Relaxed structures from a DFT study of these cases:
- an O vacancy with 2 N in place of 2 O beside it near the interface of orthorhombic Hf0.5Zr0.5O2(100) on amorphous SiO2
- an O vacancy near the interface of orthorhombic Hf0.5Zr0.5O2(100) on amorphous SiO2

They can include metastable forms and reference structures, such as a clean host or a free molecule. Learned potentials proposed many of the starting structures, and made any amorphous part.

A periodic cell (Hf25N2O171Si37Zr25, charge +2, net moment 2 μB), relaxed in r2SCAN:
260
Lattice="11.3069 0 0 0.0483 11.343 0 0 0 25.8547" pbc="T T T"
O 11.177 10.278 0.016
O 6.721 1.069 0.166
O 2.853 6 0.167
O 4.925 7.652 0.221
O 9.293 1.893 0.311
O 0.315 6.771 0.32
O 7.246 8.833 0.258
O 4.849 4.094 0.418
O 2.432 10.912 0.356
Zr 2.423 1.836 0.927
Zr 9.102 4.122 0.94
Hf 1.072 4.958 0.904
Hf 3.537 9.283 1.02
Zr 11.285 8.611 1.164
Zr 4.637 5.836 1.274
Zr 6.824 10.69 1.262
Hf 10.467 0.608 1.422
Hf 5.91 2.772 1.366
Hf 8.224 7.4 1.394
O 8.793 10.732 1.746
O 4.249 1.584 1.779
O 10.908 3.696 1.831
O 6.586 6.191 1.857
O 1.848 8.45 1.885
O 7.692 3.325 2.442
O 2.032 3.417 2.439
O 5.325 10.098 2.419
O 0.934 1.094 2.457
O 8.893 5.614 2.59
O 9.911 7.932 2.553
O 3.237 5.598 2.678
O 4.158 7.938 2.658
O 11.041 10.235 2.688
O 6.492 1.028 2.757
O 0.711 6.128 2.945
O 5.295 4.011 3.026
O 7.483 8.671 2.983
O 3.009 10.737 3.048
O 9.792 1.614 3.12
Zr 4.597 0.514 3.611
Zr 0.267 2.855 3.6
Zr 7.055 5.119 3.642
Zr 2.418 7.334 3.599
Zr 9.265 9.704 3.704
Hf 7.957 1.823 4.014
Hf 3.43 4.082 4.01
Hf 10.312 6.307 3.996
Hf 5.641 8.602 3.956
Hf 1.257 10.89 3.978
O 3.5 1.988 4.483
O 10.343 4.247 4.529
O 5.819 6.543 4.474
O 1.25 8.803 4.521
O 8.098 11.107 4.549
O 0.515 1.289 5.044
O 7.307 3.565 5.076
O 2.755 5.819 5.127
O 9.576 8.1 5.058
O 5.069 10.351 5.061
O 1.679 3.56 5.244
O 8.473 5.84 5.227
O 3.936 8.097 5.28
O 10.708 10.392 5.293
O 6.184 1.307 5.356
O 4.691 4.26 5.726
O 0.184 6.533 5.728
O 6.963 8.824 5.701
O 2.474 11.088 5.741
O 9.177 2.025 5.779
Zr 2.312 1.805 6.281
Zr 9.125 4.097 6.287
Zr 4.583 6.351 6.264
Zr 0.074 8.639 6.26
Zr 6.869 10.901 6.283
Hf 10.376 0.643 6.611
Hf 1.369 5.141 6.638
Hf 8.14 7.433 6.572
Hf 3.663 9.694 6.617
Hf 5.877 2.898 6.656
O 6.448 6.243 7.108
O 4.144 1.767 7.242
O 10.957 3.99 7.2
O 1.911 8.617 7.187
O 8.684 10.86 7.216
O 0.828 1.139 7.621
O 7.638 3.456 7.736
O 3.145 5.669 7.688
O 9.888 7.979 7.661
O 5.423 10.257 7.724
O 8.816 5.707 7.864
O 4.277 8.002 7.883
O 11.037 10.219 7.874
O 6.543 1.175 8.003
O 2.001 3.399 7.958
O 0.755 6.309 8.34
O 5.257 3.987 8.434
O 7.525 8.579 8.353
O 3.084 10.85 8.396
O 9.78 1.783 8.46
Zr 6.962 5.253 8.893
Zr 2.486 7.44 8.857
Zr 9.229 9.751 8.895
Zr 4.751 0.674 8.965
Zr 0.185 2.908 8.959
Hf 1.234 10.848 9.141
Hf 10.235 6.467 9.199
Hf 7.942 1.964 9.344
Hf 3.438 4.056 9.326
Hf 5.72 8.735 9.265
O 5.72 6.68 9.665
O 1.27 8.794 9.8
O 10.416 4.448 9.922
O 8.325 11.306 10.04
O 0.644 1.225 10.138
O 3.579 1.981 10.076
O 2.732 5.825 10.223
O 9.66 8.183 10.271
O 7.31 3.732 10.417
O 8.431 6.005 10.404
O 10.734 10.388 10.438
O 5.05 10.483 10.405
O 6.223 1.47 10.635
O 1.633 3.51 10.641
O 3.818 8.24 10.574
O 7.023 9.026 10.93
O 4.683 4.347 11.049
O 0.175 6.708 11.075
O 2.257 10.863 11.073
O 9.169 2.242 11.168
Zr 4.473 6.427 11.417
Zr 2.169 1.558 11.535
Zr 9.026 4.315 11.528
Zr 0.153 8.767 11.522
Hf 9.989 0.456 11.697
Zr 6.834 11.023 11.701
Hf 1.202 5.2 11.803
Hf 8.201 7.585 11.804
Hf 3.705 9.733 12.045
Hf 5.897 3.074 12.079
O 6.376 6.424 12.148
O 10.849 3.999 12.549
O 0.24 1.466 12.644
O 8.499 11.168 12.693
N 3.012 5.773 12.836
O 9.809 8.269 12.82
O 3.438 0.652 12.994
O 8.755 5.848 13.007
O 6.061 1.301 13.123
O 4.612 7.862 13.101
O 10.973 10.337 13.053
O 7.389 3.865 13.231
N 2.025 9.066 13.204
O 5.297 10.363 13.207
O 1.84 3.204 13.307
Si 0.214 2.852 13.453
O 4.41 3.313 13.514
O 7.284 8.336 13.507
Si 6.082 7.312 13.556
O 0.778 5.945 13.713
Si 4.843 0.499 13.838
Si 10.173 9.29 14.046
Si 7.763 5.208 14.159
Si 3.098 3.412 14.42
Si 2.248 6.032 14.365
O 6.427 6.087 14.601
O 10.914 2.726 14.888
O 11.332 8.5 14.858
Si 1.614 8.737 14.9
O 2.788 4.779 15.225
O 2.475 7.395 15.191
O 9.077 9.648 15.164
O 4.797 0.673 15.448
O 2.824 2.233 15.486
O 8.627 5.006 15.494
O 0.251 0.35 15.914
Si 10.933 1.793 16.217
O 1.807 9.701 16.197
Si 4.084 1.807 16.417
O 4.965 3.182 16.546
O 9.419 7.364 16.461
O 9.394 1.578 16.63
Si 9.341 5.779 16.747
Si 9.199 8.962 16.659
Si 0.599 10.497 16.982
O 10.742 5.019 17.05
O 0.45 2.624 17.327
O 7.409 3.11 17.308
O 10.548 9.635 17.297
O 7.824 9.217 17.506
Si 5.959 3.629 17.762
O 3.661 1.355 17.906
Si 8.591 2.199 17.89
Si 11.007 3.822 18.136
O 8.566 5.564 18.124
O 6.025 5.204 18.162
O 1.054 11.164 18.386
O 7.953 0.996 18.745
O 9.648 3.124 18.713
Si 7.281 5.832 19.031
Si 7.106 8.951 18.97
O 5.5 2.779 19.051
O 5.488 9.096 19.229
O 0.619 4.324 19.332
O 7.32 7.403 19.334
Si 4.235 1.831 19.374
O 1.254 6.89 19.677
O 10.142 11.339 19.802
Si 0.376 10.92 19.855
Si 8.506 0.095 19.97
O 7.852 9.982 19.974
O 0.497 9.343 20.078
O 4.738 0.526 20.15
O 3.253 2.627 20.403
O 7.422 5.054 20.428
Si 1.14 5.425 20.363
O 3.062 8.726 20.378
Si 1.528 8.223 20.563
Si 4.668 8.784 20.619
O 2.615 5.082 20.891
O 1.031 0.392 21.056
O 5.058 4.316 21.224
O 8.181 0.875 21.327
O 5.163 7.419 21.348
Si 3.537 3.889 21.423
Si 4.709 0.146 21.73
Si 6.561 4.581 21.706
O 0.17 5.51 21.662
O 5.019 9.908 21.735
O 1.086 7.921 22.099
O 7.232 3.226 22.25
O 3.284 0.459 22.373
Si 7.312 1.631 22.427
Si 1.694 0.635 22.504
O 5.834 0.986 22.525
O 6.472 5.735 22.846
Si 0.441 6.611 22.824
Si 5.448 6.993 22.889
O 3.328 3.677 23.023
O 1.365 2.107 23.108
O 1.23 10.916 23.639
O 4.07 6.663 23.659
O 10.387 6.777 23.675
O 6.165 8.191 23.744
O 8.123 1.398 23.813
O 1.585 6.183 23.872
Si 2.464 2.832 24.098
Si 2.803 6.924 24.657
O 3.277 1.725 24.942
O 2.629 8.456 25.161
Si 5.872 8.668 25.239
Si 1.131 11.103 25.226
Si 7.922 1.907 25.297
Si 10.17 6.447 25.258
O 1.839 3.571 25.462
O 10.662 4.79 25.506
O 5.2 10.097 25.626
O 7.421 3.408 25.657
O 0.583 1.224 25.773
O 8.625 5.904 25.82
O 9.668 7.994 25.852

A periodic cell (Hf25N2O171Si37Zr25, charge -2), relaxed in r2SCAN:
260
Lattice="11.3069 0 0 0.0483 11.343 0 0 0 25.8547" pbc="T T T"
O 9.697 7.996 0.018
O 11.21 10.258 0.005
O 6.747 1.055 0.167
O 2.886 5.991 0.175
O 4.954 7.632 0.235
O 7.275 8.833 0.249
O 9.322 1.891 0.3
O 0.359 6.789 0.315
O 4.885 4.105 0.396
O 2.454 10.917 0.359
Zr 2.42 1.846 0.96
Zr 9.119 4.134 0.964
Hf 1.098 4.978 0.974
Hf 3.568 9.321 1.105
Zr 11.309 8.615 1.203
Zr 4.662 5.823 1.318
Zr 6.857 10.681 1.302
Hf 10.485 0.616 1.446
Hf 5.915 2.775 1.378
Hf 8.241 7.397 1.421
O 8.826 10.746 1.735
O 4.258 1.588 1.763
O 10.934 3.679 1.817
O 6.616 6.19 1.85
O 1.877 8.438 1.875
O 7.703 3.32 2.438
O 2.044 3.422 2.425
O 5.324 10.086 2.417
O 0.961 1.097 2.453
O 8.928 5.61 2.57
O 9.926 7.935 2.572
O 6.497 1.021 2.75
O 3.22 5.593 2.675
O 4.173 7.924 2.672
O 11.062 10.246 2.684
O 0.708 6.122 2.925
O 5.293 4.037 2.991
O 7.489 8.712 2.954
O 3.019 10.716 3.009
O 9.803 1.62 3.112
Zr 4.612 0.513 3.64
Zr 0.271 2.862 3.635
Zr 2.438 7.335 3.647
Zr 7.08 5.127 3.666
Zr 9.284 9.714 3.739
Hf 7.963 1.824 4.041
Hf 3.44 4.084 4.034
Hf 10.321 6.314 4.03
Hf 5.661 8.596 3.991
Hf 1.276 10.89 4
O 3.495 1.995 4.444
O 10.352 4.257 4.516
O 5.827 6.549 4.462
O 1.251 8.812 4.498
O 8.105 11.12 4.537
O 0.525 1.294 5.04
O 7.309 3.57 5.076
O 2.759 5.819 5.125
O 9.582 8.112 5.067
O 5.073 10.349 5.057
O 1.687 3.57 5.232
O 8.495 5.855 5.223
O 6.195 1.311 5.333
O 3.936 8.098 5.273
O 10.73 10.409 5.29
O 4.707 4.253 5.704
O 0.218 6.544 5.71
O 6.984 8.821 5.678
O 2.504 11.089 5.705
O 9.196 2.026 5.761
Zr 2.316 1.81 6.303
Zr 9.117 4.103 6.321
Zr 4.586 6.347 6.294
Zr 0.076 8.653 6.292
Zr 6.872 10.903 6.317
Hf 10.369 0.644 6.649
Hf 8.14 7.435 6.613
Hf 3.658 9.688 6.644
Hf 5.876 2.885 6.679
Hf 1.37 5.139 6.666
O 6.464 6.234 7.093
O 4.169 1.752 7.193
O 10.968 3.986 7.18
O 1.92 8.598 7.17
O 8.707 10.839 7.191
O 0.843 1.125 7.629
O 7.644 3.438 7.738
O 3.146 5.656 7.678
O 9.908 7.963 7.66
O 5.42 10.233 7.71
O 2.013 3.392 7.942
O 8.822 5.707 7.873
O 4.28 7.99 7.891
O 11.037 10.219 7.894
O 6.556 1.153 7.982
O 0.754 6.31 8.34
O 7.512 8.588 8.336
O 3.063 10.853 8.35
O 9.767 1.788 8.432
O 5.251 4 8.406
Zr 6.949 5.254 8.918
Zr 2.492 7.429 8.891
Zr 9.23 9.737 8.935
Zr 4.738 0.647 8.975
Zr 0.194 2.908 8.976
Hf 10.24 6.472 9.233
Hf 1.233 10.854 9.177
Hf 3.443 4.031 9.344
Hf 5.707 8.709 9.303
Hf 7.937 1.953 9.356
O 5.738 6.669 9.678
O 1.286 8.808 9.803
O 10.391 4.436 9.893
O 3.54 1.964 10
O 8.319 11.296 10.021
O 0.572 1.229 10.16
O 2.757 5.802 10.201
O 9.605 8.166 10.242
O 7.298 3.724 10.425
O 8.437 5.99 10.421
O 5.05 10.459 10.382
O 10.751 10.362 10.499
O 6.206 1.467 10.643
O 1.626 3.534 10.636
O 3.832 8.213 10.608
O 7.028 9.011 10.937
O 4.69 4.285 11.044
O 2.31 10.903 11.019
O 9.164 2.237 11.148
O 0.186 6.742 11.095
Zr 2.154 1.575 11.536
Zr 9.04 4.297 11.518
Zr 4.395 6.374 11.519
Zr 0.3 8.785 11.63
Hf 9.992 0.452 11.717
Zr 6.776 11.005 11.697
Hf 8.221 7.579 11.792
Hf 1.244 5.246 11.863
Hf 5.914 3.076 12.09
Hf 3.596 9.655 12.105
O 6.38 6.396 12.173
O 10.835 3.99 12.53
O 0.237 1.499 12.674
O 8.433 11.223 12.672
N 2.956 5.846 12.806
O 9.822 8.323 12.793
O 8.795 5.865 13.019
O 3.372 0.727 13.052
O 6.03 1.291 13.126
N 1.933 9.034 13.094
O 10.859 10.466 13.143
O 4.649 7.845 13.189
O 5.212 10.373 13.227
O 1.866 3.236 13.305
O 7.433 3.859 13.259
Si 0.243 2.898 13.451
O 7.316 8.332 13.511
O 4.483 3.325 13.572
Si 6.117 7.299 13.562
Si 4.787 0.52 13.827
O 0.717 5.784 13.831
Si 10.127 9.337 14.036
Si 7.81 5.214 14.151
Si 2.226 6.064 14.32
Si 3.129 3.508 14.392
O 6.503 6.099 14.642
Si 1.597 8.742 14.754
O 10.972 2.789 14.914
O 11.289 8.556 14.857
O 2.854 4.854 15.229
O 2.385 7.402 15.213
O 9.032 9.647 15.189
O 4.781 0.71 15.457
O 2.833 2.336 15.498
O 8.68 4.998 15.504
O 0.261 0.388 15.92
O 1.818 9.73 16.086
Si 10.974 1.837 16.21
Si 4.083 1.865 16.39
O 9.457 7.365 16.504
O 9.428 1.637 16.638
O 5.006 3.211 16.575
Si 9.377 5.778 16.744
Si 9.238 8.965 16.654
Si 0.644 10.49 16.915
O 10.773 5.029 17.106
O 10.577 9.658 17.294
O 0.476 2.624 17.372
O 7.444 3.141 17.363
O 7.872 9.213 17.542
Si 5.983 3.648 17.786
O 3.665 1.416 17.899
Si 8.632 2.224 17.908
O 8.587 5.572 18.127
Si 11.042 3.825 18.168
O 6.044 5.222 18.208
O 1.107 11.133 18.351
O 8 1.004 18.753
O 9.681 3.132 18.761
Si 7.32 5.84 19.046
Si 7.156 8.952 18.991
O 5.529 2.792 19.079
O 5.535 9.089 19.245
Si 4.247 1.853 19.362
O 0.654 4.317 19.375
O 7.371 7.408 19.383
O 1.292 6.888 19.692
Si 0.433 10.92 19.819
O 10.193 11.34 19.798
Si 8.558 0.105 19.975
O 7.89 9.996 19.998
O 4.732 0.528 20.126
O 0.537 9.343 20.067
O 3.285 2.643 20.419
O 7.461 5.059 20.444
Si 1.179 5.429 20.389
O 3.1 8.722 20.391
Si 1.56 8.227 20.571
Si 4.707 8.783 20.633
O 2.662 5.095 20.905
O 1.079 0.385 21.038
O 8.239 0.888 21.334
O 5.093 4.319 21.257
O 5.199 7.426 21.37
Si 3.569 3.894 21.453
Si 4.729 0.162 21.709
Si 6.599 4.592 21.725
O 0.212 5.523 21.686
O 5.058 9.926 21.726
O 1.098 7.941 22.099
O 7.282 3.235 22.25
O 3.311 0.463 22.362
Si 7.353 1.639 22.432
Si 1.719 0.644 22.506
O 5.866 1.01 22.477
O 6.519 5.752 22.854
Si 0.479 6.629 22.854
Si 5.477 7 22.921
O 3.344 3.678 23.04
O 1.388 2.123 23.084
O 1.254 10.929 23.636
O 4.104 6.643 23.667
O 10.422 6.791 23.69
O 8.137 1.394 23.82
O 6.175 8.21 23.759
O 1.643 6.209 23.866
Si 2.47 2.835 24.126
Si 2.849 6.939 24.695
O 3.279 1.713 24.933
O 2.687 8.473 25.157
Si 1.156 11.099 25.239
Si 7.941 1.903 25.319
Si 10.202 6.455 25.287
Si 5.883 8.668 25.274
O 1.851 3.581 25.47
O 10.694 4.81 25.527
O 7.442 3.406 25.646
O 5.21 10.095 25.644
O 0.597 1.221 25.761
O 8.647 5.912 25.806

A periodic cell (Hf25N2O171Si37Zr25, charge +4), relaxed in r2SCAN:
260
Lattice="11.3069 0 0 0.0483 11.343 0 0 0 25.8547" pbc="T T T"
O 11.146 10.271 0.024
O 6.693 1.058 0.139
O 2.827 5.996 0.15
O 4.901 7.646 0.223
O 9.266 1.857 0.273
O 0.28 6.746 0.319
O 7.219 8.819 0.267
O 4.83 4.079 0.4
O 2.407 10.901 0.37
Zr 2.412 1.817 0.912
Zr 9.082 4.093 0.899
Hf 1.051 4.93 0.852
Hf 3.515 9.268 1.009
Zr 11.26 8.592 1.149
Zr 4.611 5.821 1.241
Zr 6.797 10.686 1.235
Hf 5.897 2.752 1.331
Hf 10.442 0.59 1.402
Hf 8.201 7.383 1.385
O 8.766 10.707 1.744
O 4.235 1.571 1.782
O 10.888 3.679 1.807
O 6.554 6.178 1.854
O 1.823 8.432 1.883
O 7.67 3.313 2.415
O 2.015 3.406 2.426
O 5.324 10.087 2.427
O 0.91 1.079 2.455
O 9.893 7.915 2.548
O 8.869 5.596 2.586
O 6.481 1.016 2.729
O 3.226 5.589 2.666
O 4.134 7.935 2.675
O 11.023 10.216 2.678
O 5.277 3.986 3.019
O 0.691 6.115 2.957
O 7.467 8.622 3.008
O 2.996 10.722 3.049
O 9.769 1.602 3.103
Zr 4.588 0.5 3.588
Zr 0.249 2.841 3.563
Zr 7.028 5.103 3.607
Zr 2.384 7.313 3.576
Zr 9.237 9.689 3.676
Hf 7.937 1.807 3.974
Hf 3.409 4.065 3.976
Hf 10.282 6.294 3.975
Hf 5.62 8.583 3.951
Hf 1.238 10.874 3.954
O 3.467 1.969 4.473
O 10.312 4.229 4.513
O 5.804 6.519 4.495
O 1.238 8.786 4.528
O 8.068 11.092 4.534
O 0.495 1.273 5.036
O 7.288 3.547 5.059
O 2.739 5.804 5.122
O 9.555 8.085 5.059
O 5.042 10.332 5.065
O 1.649 3.553 5.224
O 8.439 5.828 5.239
O 6.145 1.294 5.319
O 3.94 8.071 5.327
O 10.679 10.376 5.264
O 4.668 4.245 5.72
O 0.149 6.515 5.738
O 6.941 8.811 5.723
O 2.446 11.062 5.748
O 9.146 2.007 5.762
Zr 2.293 1.79 6.236
Zr 9.109 4.075 6.239
Zr 4.575 6.314 6.246
Zr 0.041 8.627 6.227
Zr 6.841 10.888 6.248
Hf 10.352 0.621 6.562
Hf 5.878 2.881 6.606
Hf 1.35 5.13 6.6
Hf 8.114 7.423 6.562
Hf 3.644 9.676 6.615
O 4.126 1.778 7.218
O 10.928 3.984 7.181
O 6.418 6.255 7.166
O 1.892 8.567 7.18
O 8.663 10.829 7.183
O 0.794 1.139 7.615
O 7.632 3.446 7.732
O 3.117 5.656 7.693
O 9.853 7.967 7.667
O 5.406 10.24 7.727
O 11.024 10.201 7.839
O 1.972 3.385 7.919
O 8.803 5.69 7.882
O 6.522 1.183 7.959
O 4.242 8.002 8
O 9.751 1.754 8.434
O 5.272 3.994 8.411
O 0.726 6.294 8.375
O 7.491 8.554 8.416
O 3.049 10.848 8.381
Zr 2.412 7.45 8.836
Zr 4.735 0.664 8.897
Zr 0.137 2.907 8.899
Zr 6.991 5.209 8.872
Zr 9.184 9.756 8.86
Hf 1.182 10.908 9.09
Hf 3.447 4.029 9.211
Hf 10.182 6.468 9.189
Hf 7.924 1.926 9.313
Hf 5.699 8.73 9.313
O 5.75 6.629 9.788
O 1.276 8.835 9.809
O 10.422 4.456 9.91
O 8.163 11.247 9.938
O 3.542 1.997 9.958
O 0.586 1.278 10.154
O 2.766 5.807 10.242
O 9.616 8.169 10.286
O 7.344 3.713 10.433
O 10.669 10.448 10.385
O 5.03 10.492 10.374
O 8.392 6.003 10.469
O 6.202 1.479 10.642
O 1.633 3.565 10.587
O 3.947 8.196 10.803
O 4.666 4.261 11.031
O 2.227 11.009 10.997
O 9.247 2.244 11.122
O 0.179 6.668 11.148
O 6.948 8.953 11.087
Zr 4.535 6.275 11.35
Zr 11.306 8.76 11.426
Zr 2.212 1.649 11.463
Zr 9.096 4.3 11.503
Hf 10.125 0.531 11.722
Hf 1.345 5.22 11.702
Zr 6.854 11.012 11.692
Hf 3.618 9.912 11.907
Hf 8.092 7.526 11.957
Hf 6.026 3.021 12.09
O 6.21 6.275 12.449
O 11.009 4.209 12.641
O 8.558 11.205 12.598
O 0.362 1.616 12.664
N 1.891 8.878 12.704
O 9.726 8.306 12.848
O 3.496 0.741 12.893
O 2.788 6.159 12.893
O 8.807 5.776 13.023
O 10.993 10.357 13.011
O 6.111 1.238 13.139
O 7.676 3.654 13.24
O 5.263 10.303 13.159
O 1.98 3.477 13.288
Si 0.377 2.999 13.483
O 4.574 3.34 13.472
N 2.444 9.287 13.736
Si 4.85 0.446 13.807
O 7.224 8.065 13.768
Si 6.206 6.883 14.011
Si 10.189 9.338 14.03
Si 8.093 4.927 14.246
Si 3.286 3.514 14.386
O 4.653 7.183 14.356
Si 3.247 6.386 14.482
O 0.083 8.537 14.784
O 11.138 2.8 14.922
O 6.757 5.63 14.865
O 3.274 4.936 15.136
O 9.092 9.655 15.145
Si 1.583 8.703 15.278
O 4.698 0.626 15.404
O 2.868 2.365 15.427
O 2.27 7.265 15.384
O 9.115 4.858 15.472
O 0.344 0.346 15.946
Si 11.078 1.834 16.229
Si 4.072 1.806 16.389
O 9.49 7.356 16.44
O 5.049 3.105 16.505
O 9.516 1.654 16.554
Si 9.136 8.942 16.641
O 1.684 9.588 16.594
Si 9.511 5.769 16.795
Si 0.466 10.562 17.137
O 0.571 2.663 17.348
O 7.48 3.068 17.296
O 10.92 5.126 17.265
O 10.403 9.706 17.337
O 7.72 9.13 17.413
Si 6.016 3.547 17.751
O 3.602 1.379 17.867
Si 8.697 2.183 17.85
O 8.552 5.526 18.034
Si 11.123 3.811 18.223
O 6.037 5.12 18.155
O 0.764 0.012 18.483
O 8.123 0.907 18.631
O 9.729 3.108 18.702
Si 7.03 8.891 18.904
O 5.536 2.67 19.013
Si 7.297 5.781 18.994
O 5.419 9.016 19.173
Si 4.208 1.812 19.349
O 7.301 7.354 19.273
O 0.721 4.206 19.462
O 1.268 6.835 19.69
O 7.751 9.949 19.882
Si 8.436 0.039 19.96
O 0.565 9.325 19.956
Si 0.299 10.901 19.967
O 4.642 0.48 20.119
O 10.053 11.175 20.105
O 3.271 2.652 20.381
O 7.47 5.033 20.406
Si 1.178 5.392 20.428
O 3.058 8.691 20.416
Si 1.524 8.193 20.546
Si 4.662 8.755 20.61
O 2.651 5.106 20.991
O 1.006 0.369 21.115
O 7.968 0.895 21.216
O 5.098 4.311 21.172
O 5.174 7.401 21.341
Si 3.585 3.885 21.427
Si 4.675 0.122 21.707
Si 6.589 4.589 21.689
O 0.16 5.498 21.685
O 5.063 9.897 21.693
O 1.008 7.947 22.07
O 7.232 3.241 22.278
O 3.261 0.373 22.393
Si 7.227 1.642 22.402
Si 1.689 0.608 22.542
O 5.734 1.039 22.511
O 6.48 5.735 22.834
Si 0.402 6.631 22.816
Si 5.448 6.984 22.882
O 3.411 3.629 23.027
O 1.397 2.094 23.125
O 4.066 6.66 23.659
O 10.349 6.783 23.671
O 6.155 8.183 23.745
O 1.2 10.891 23.662
O 8.07 1.348 23.765
O 1.559 6.218 23.86
Si 2.511 2.812 24.09
Si 2.79 6.928 24.64
O 3.3 1.704 24.96
Si 7.898 1.878 25.247
Si 10.14 6.433 25.244
O 2.612 8.456 25.164
Si 5.852 8.657 25.234
Si 1.106 11.088 25.238
O 1.853 3.556 25.442
O 10.639 4.768 25.472
O 7.407 3.383 25.622
O 5.178 10.085 25.628
O 0.568 1.215 25.777
O 8.602 5.885 25.818
O 9.64 7.98 25.85
